Al on Ga's site in wurtzite GaN (P63mc) (charge 0, atom: Ga with 4 N at 1.95 Å, 3.2 Å from the defect) was studied in DFT (r2SCAN), where its net Bader charge on Ga in the ground state equals 1.61 e and its Ga Bader charge variation ΔQ with respect to the perfect lattice equals 0.00 e.

Within DFT (r2SCAN), the Cl_O defect in monoclinic Ga2O3 (charge +1, on the O site with 3 Ga at 1.84 to 1.94 Å, atom: Ga with 3 O at 1.80 to 1.81 Å and 1 Cl at 2.27 Å, 2.3 Å from the defect) is found to have a net Bader charge on Ga in the ground state of 1.86 e and a Ga Bader charge variation ΔQ with respect to the perfect lattice of -0.05 e.